We ran vdW-DF-cx on Au<sub>3</sub>NO<sub>3</sub>Se in R3c and found that its hole effective mass (harmonic mean over directions) is 1.049 m0.